We ran r2SCAN+rVV10 on the reaction SiHCl(g) → SiHCl* (addition to dangling bonds; one Si atom bonds to the bare site) at a bare C atom at a step's edge on otherwise H-passivated 4H-SiC(0001) surface with bilayer-high steps (H* on an C next to the site, 2.62 nm² cell) (remark: this method missed its lab check on barriers; no saddle was found) and found that its forward barrier from the beginning of the reaction path is 0.00 eV.

We ran transition-state theory on rev-vdW-DF2//r2SCAN+rVV10 on the reaction [C6H6N]* + HfCp(NMe2)3 → NMe2* + [C6H6N]Hf(C5H5)(NMe2)2 (HfCp(NMe2)3 = (cyclopentadienyl)tris(dimethylamido)hafnium) at a full inhibitor layer of aniline (bound by aniline → C6H6N* + ½ H2; 5.4 per nm²) on clean Cu(111) (at a gas pressure of 10 Pa, in a 1.48 nm² simulation cell) (remark: not checked against measurements; a surface atom is drawn up, over an unknown barrier; an inhibitor lifts off the surface, over an unknown barrier; from a constrained structure, not a true saddle; with estimated vibrations) and found that its Arrhenius activation energy E_a with the adsorbed state as initial state, T = 250 °C is 2.61 eV, its log10 of the forward rate constant from the adsorbed state (s⁻¹) at 250 °C is -12.4 and its log10 of the reactive sticking probability at 250 °C is -27.5.

We ran HSE06-D3(BJ)//r2SCAN+rVV10 on the reaction O-H* + HfI4 → O-HfI3* + HI at a full inhibitor layer of acetylacetone (enol) (bound by Hacac + OH* → C5H7O2* + H2O; 3.3 per nm²), less one molecule per cell, on a-HfO2 with an OH site density of 6.7 sites/nm² (slab cell with a surface area of 1.19 nm²) (remark: not checked against measurements; one patch of a glass that a learned potential made) and found that its adsorbed-product state energy with respect to the isolated reactants is -2.19 eV.

We ran transition-state theory on r2SCAN+rVV10 on the reaction SiH2* → SiH* + H* (decomposition of an adsorbed fragment; the group's H moves to a surface Ge atom that is two bonds from its site) bridging the two atoms of one dimer (Ge and Sn) on otherwise adsorbate-free Ge(001)-(2×1) (lateral cell area of 2.56 nm²) (remark: this method missed its lab check on barriers; the surface rearranged as it relaxed) and found that its log10 k_IS→TS (k in s⁻¹, IS = start of the path) at 300 °C is 2.7, its log10 k_IS→TS (k in s⁻¹, IS = start of the path) at 400 °C is 4.2 and its log10 k_IS→TS (k in s⁻¹, IS = start of the path) at 500 °C is 5.3.